Simulation summary

- Fe3Ni20B6 (Fm-3m), Zn_Ni (3-fold site), 1 out of 20: DFT (PBE) substitution energy 0.72 eV
- CuSn4AuBi4(100) slab (C2), 6.6 Å thick: DFT (PBE) mean nearest-neighbour distance 2.725 Å, slab thickness d between the centres of the outermost atoms 6.384 Å, smallest interatomic separation 2.630 Å